Within RPBE on r2SCAN geometries, Si substituting for Al at the (110) antiphase boundary in AlIr in Pm3̄m, cubic (with a shift of 1/2[1-11], after sliding sideways from the ideal structure) (remark: not checked against measurements; the reference site may not be converged) is found to have a segregation energy at the site closest to the fault plane (negative = bound) of -0.871 eV.

heavily doped InP (F-43m) with 3.12% substitution of In by Si ([Si] = 6.1×10²⁰ cm⁻³) (periodic array of neutral dopants, at the undoped r2SCAN+rVV10 lattice, no spin-orbit coupling) was studied in r²SCAN (remark: not checked against measurements), where its carrier group velocity at the Fermi surface divided by that of the pristine host band, corrected for the array's zone folding equals 0.94, its band-unfolding weight on the Fermi surface equals 91 %, its Si-derived fraction of the band at the Fermi level EF equals 3.2 % and its Fermi-surface band character from the original atom on the dopant site, before substitution equals 1.9 %.

Within harmonic transition-state theory on optB88-vdW//rev-vdW-DF2, the reaction Ru(acac)3* → Ru(acac)2* + acac* on Ru(0001) precovered with 1.3 acac per nm² (1.59 nm² cell, acac: acetylacetonate) (remark: the same calculation in rev-vdW-DF2 missed its lab check on clean surfaces' barriers; the barrier may be too high, as the path starts above the reactants' lowest state; DFT didn't follow the whole path; may be too fast, as any rise to the separated fragments isn't counted) is found to have a 200 °C forward rate constant, log10(k/s⁻¹) of 5.7, a 300 °C forward rate constant, log10(k/s⁻¹) of 7.0 and a 400 °C forward rate constant, log10(k/s⁻¹) of 7.9.

Within harmonic transition-state theory on r2SCAN+rVV10//rev-vdW-DF2, the reaction Mo(C2H5)Cp2Cl* → MoCp2Cl* + C2H5* on Mo(110) (remark: the same calculation in rev-vdW-DF2 missed its lab check on barriers; a lower path, on which other bonds change too, may exist) is found to have a 200 °C forward rate constant, log10(k/s⁻¹) of 4.0, a 300 °C forward rate constant, log10(k/s⁻¹) of 5.6, a 400 °C forward rate constant, log10(k/s⁻¹) of 6.7 and a lg(k_rev/s⁻¹) at 300 °C, site-normalised, unit coverages of -0.1.

HF-induced splitting of Y(OH)₂(H₂O)-OY(OH)₂(H₂O) (Y₂O₃ model cluster) at its Y–O bond under aqueous conditions (3 further explicit waters, etchant at 1 mol/L, an alternative to the lowest path found, a path on which the metal first binds the new group) was studied in ωB97M-V/C-PCM//B3LYP-D4 (remark: this method missed its lab check; the metal has fewer neighbors than in many solids, so may react far more easily than its film; the metal may hold too few waters; ωB97M-V's barriers on metals are below measured ones; forms with a further bridge, which can be much lower, were left out), where its ΔG‡ at 25 °C (maximum rise in G from the reactants or any prior minimum) equals 79.0 kJ mol⁻¹.

Within r2SCAN+rVV10, a Hf atom (in C9H24HfN3; bonded to 3 N, and to 2 O of the surface) of the adsorbed product of the step O-H* + Hf(NEtMe)4 → O-Hf(NEtMe)3* + HNEtMe on (101) surface of α-cristobalite SiO₂ with a single-silanol density of 4.9 nm⁻² (coverage 0.61 per nm²) (remark: the product may have lower forms) is found to have a Hf-N bond length (min) of 2.03 Å, a length of the longest hafnium–nitrogen bond of 2.11 Å, a shortest Hf–O bond length to the surface of 1.99 Å, a Hf-O bond length to surface (max) of 2.53 Å and a vertical offset Δz from the highest non-H atom of the pre-adsorption surface of 1.4 Å.

The etch step *AlF3 + HF(g) → *AlF3-F + H (on 1 O) (HF splitting its H-F bond) on fluorinated α-Al2O3(0001), with 15.3 bridging F per nm² (1.37 nm² cell) was studied in r2SCAN+rVV10 (remark: a surface atom is also pulled from its site; the reacting atom has left the lattice; charges from the smooth valence density), where its combined Bader charge of the atoms originally in the gas phase, with the products still adsorbed equals -0.16 e.

Within r²SCAN, La,Ta-codoped polar orthorhombic Hf₀.₅Zr₀.₅O₂ (Pca2₁) with 3.12% La and 3.12% Ta on the cation sites (stress-free, one quasi-random Hf15Zr15LaTaO64 cell, single domain, axis 1 the long one and 3 along the polarization as counted from fluorite) (remark: not checked against measurements) is found to have an e33 of -1.51 C m⁻², an e31 of -2.21 C m⁻², an e32 of -1.70 C m⁻², an e15 of -0.34 C m⁻² and an e24 of 0.70 C m⁻².

Within r2SCAN+rVV10, the etch step (*Si)SiF3 + F(g) → *Si• + SiF4(g) (F• breaking the last Si-Si back bond; once the site has reacted with 2 F2) on (2×1)-reconstructed Si(100) carrying one F on every dimer atom (1.18 nm² cell) (remark: not checked against measurements) is found to have an overall reaction energy, separated reactants to separated products of -4.32 eV.

Within TASK on r2SCAN geometries, In₂O₃ (Ia-3) doped with tin to 4.8×10²⁰ cm⁻³ (1.56% of the indium sites) (periodic array of neutral dopants, site beside 6 O, at the undoped r2SCAN lattice, site symmetry -3, no spin-orbit coupling) (remark: the same calculation in HSE06 missed its lab check; another form is close in energy, and other methods may prefer it) is found to have a Fermi level position above the VBM of 3.368 eV, a doping-induced increase in optical bandgap of 0.712 eV, a conduction-electron optical mass m_opt of 0.346 mₑ and a Drude plasma frequency of 1.38 eV.

an isolated pair of neutral Li and Ru atoms (lowest electronic state found, spin-unrestricted) was studied in scalar-relativistic r2SCAN, where its ⟨S**2⟩ at r = 0.1 Å equals 0.75, its ⟨S**2⟩ at r = 0.125 Å equals 0.75, its ⟨S**2⟩ at r = 0.15 Å equals 0.75, its ⟨S**2⟩ at r = 0.2 Å equals 0.75, its ⟨S**2⟩ at r = 0.25 Å equals 0.75 and its ⟨S**2⟩ at r = 0.3 Å equals 0.75.

Within RPBE//rev-vdW-DF2, the reaction 3 MoH2Cp2(g) + 1/2 Si2H6(g) → Mo3Si(s) + 6 CpH(g) + 3/2 H2(g) (remark: this method missed its lab check, putting depositions too far uphill) is found to have an electronic reaction energy ΔEr of -1.66 eV, a ΔrG at 200 °C, pi = 1 bar for every gas of -4.53 eV, a ΔrG at 300 °C, pi = 1 bar for every gas of -5.16 eV and a ΔrG at 400 °C, pi = 1 bar for every gas of -5.77 eV.

Ga₃Rh in Cmcm, orthorhombic (r2SCAN structure, axes a < c < b) was studied in r2SCAN + spin-orbit coupling + Boltzmann transport with a constant mean free path (remark: the same calculation in r2SCAN missed its lab check), where its single-band carrier concentration at 295 K from the absolute value of the mean RH equals 2.77 ×10²² cm⁻³ and its Hall mobility per nanometre of carrier mean free path (T = 295 K) equals 1.39 cm² V⁻¹ s⁻¹.

gaseous [Mo(NMe2)4]2 was studied in PBE0-D3(BJ), where its dipole moment equals 0.21 D, its E_HOMO equals -3.97 eV, its calculated HOMO–LUMO gap equals 3.59 eV, its ZPE equals 1717.3 kJ mol⁻¹, its S°(298 K) equals 1011 J/(mol K) and its harmonic wavenumber of the strongest infrared band equals 2970 cm^-1.

Within r2SCAN-D4//ωB97X-D3(BJ), the gas-phase dissociative ionization e⁻ + CoBr2 → CoBr⁺ + Br + 2 e⁻ (remark: not checked against measurements; an electronic state is unsure) is found to have a thermochemical onset at 0 K of 12.23 eV.

Within LAK on r2SCAN geometries, an O atom (neighbours Ga at 1.84 Å (which has 4 O), Zn at 1.94 Å (4 O), In at 2.14 Å (6 O); 3.08 Å from the defect) at an O vacancy (charge +2; the missing O was bonded to 1 Ga and 2 Zn; nearest metals Ga at 2.0 Å, Zn at 2.1 Å, Zn at 2.7 Å, Ga at 3.1 Å and Ga at 3.1 Å) in amorphous InGaZnO4 (cooled at 3 K/ps) (remark: such values missed their lab check; a learned potential made the glass; the structure isn't a minimum in HSE06; includes a lasting rearrangement of the glass) is found to have a C_Q(¹⁷O) of 3.97 MHz and an EFG tensor asymmetry of 0.37.

Within r2SCAN-D4//ωB97X-D3(BJ), the gas-phase ion-pair formation e⁻ + BHMe → BH⁻ + CH3⁺ + e⁻ (remark: not checked against measurements) is found to have a thermochemical onset at 0 K of 13.54 eV.

An S atom (bonded to H and C, and to Hf of the surface; donating an H bond to O) of intact adsorbed EtSH on bare monoclinic HfO2(-111) (coverage 0.76 per nm²) was studied in r2SCAN ΔSCF on r2SCAN+rVV10 geometries (remark: its lab check passed, but had no case like this; at best metastable, as a reacted form is lower), where its BE(S 2p3/2) relative to E_vac of the surface prior to adsorption (single-line experimental calibration) equals 168.39 eV.

Within HSE06 on r2SCAN geometries, an O atom (bonded to 1 In, 1 Ga and 1 Zn at 1.79 to 2.11 Å) in amorphous In-Ga-Zn oxide (In:Ga:Zn = 1:1:4) (defect-free, quenched sample 1) (remark: such values missed their lab check; a learned potential made the glass) is found to have a C_Q(¹⁷O) of -4.88 MHz.

Within HSE06 on r2SCAN geometries, GaN:Be (P6₃mc) with [Be] = 9.2×10²⁰ cm⁻³ (2.08% of Ga sites) (periodic array of neutral dopants, at the undoped r2SCAN lattice, no spin-orbit coupling) (remark: this method missed its lab check) is found to have a m_opt,c of the pristine host under rigid-band hole doping to the same carrier concentration of 1.37 mₑ and an optical effective mass perpendicular to the c axis of the undoped host in the rigid-band approximation at the same hole concentration of 1.38 mₑ.

Within r2SCAN + T-matrix and Boltzmann transport, the Ru_Si defect in 4H-silicon carbide (4H polytype, hexagonal (h) Si site, neutral, 1e20 defects/cm³, averaged over directions) (remark: this method missed its lab check) is found to have a thermal conductivity (lattice part, 200 K) of 273 W/m·K, a thermal conductivity (lattice part, 400 K) of 131 W/m·K and a thermal conductivity (lattice part, 600 K) of 90.6 W/m·K.

the aqueous oxidation of the Ge-Si bond of GeH2(OH)-SiH3 (a cluster model of SiGe) by H2O2 (3 further explicit waters, etchant at 1 mol/L, multistep oxidation) was studied in ωB97M-V/SMD//B3LYP-D4 (remark: this method missed its lab check; the change with temperature is unreliable; ωB97M-V's barriers for Ge and SiGe are far above those from measured etch rates), where its ΔG‡ at 80 °C (maximum rise in G from the reactants or any prior minimum) equals 105.4 kJ mol⁻¹ and its log10 of the per-bond transition state theory rate in s⁻¹ at 80 °C in 1 M etchant equals -2.7.

Within PBE0-D3(BJ)//ωB97X-D3(BJ), the gas-phase dissociative ionization e⁻ + AlMe2(SH) → AlMe(SH)⁺ + CH3 + 2 e⁻ (remark: not checked against measurements) is found to have a thermochemical onset at 0 K of 10.12 eV.

GaN (wurtzite), Ca content 4.17% and Nb content 2.08% of cation sites (stress-free, one quasi-random Ga45Ca2NbN48 cell, lowest unconstrained path found for polarization reversal in 48 formula units) was studied in GGA-PBEsol (remark: not checked against measurements), where its ferroelectric switching barrier equals 102.5 meV per formula unit.